Ga₆Se₅S in No. 8 by PBE+D3(BJ) -> volume 24.0 Å³ per atom